DFT results

rSCAN gives monoclinic SiSeBr2 (C2/m, monoclinic) (remark: doubtful: it includes the strain energy of another functional's geometry) a formation enthalpy of -0.16 eV atom⁻¹.
rSCAN gives cubic TiSnBa2O6 (Fm-3m, cubic) (remark: doubtful: it includes the strain energy of another functional's geometry) a formation enthalpy of -2.95 eV atom⁻¹.
r²SCAN+rVV10 gives trigonal Ga7InSe8 (P3m1, trigonal) (remark: doubtful: it includes the strain energy of another functional's geometry) a formation enthalpy of -0.66 eV atom⁻¹.
PBE predicts that orthorhombic CaZn2PBi (Pmmm, orthorhombic) has a formation enthalpy of -0.39 eV atom⁻¹.
MACE-MPA-0 (machine-learned potential) gives orthorhombic NbYO4 (Cmmm, orthorhombic) a formation enthalpy of -3.14 eV atom⁻¹.
PBE predicts that trigonal Al3NiPt (P3m1, trigonal) has a formation enthalpy of -0.80 eV atom⁻¹.
MACE-MPA-0 (machine-learned potential) gives PtIrSi (F-43m) a formation enthalpy of -0.66 eV atom⁻¹.
PBE gives CaTiO3 (P4mm) (remark: doubtful: it includes the strain energy of another functional's geometry) a formation enthalpy of -3.10 eV atom⁻¹. In the lab, CaTiO3 (Pnma) shows a formation enthalpy of -1660.6 kJ/mol (298 K).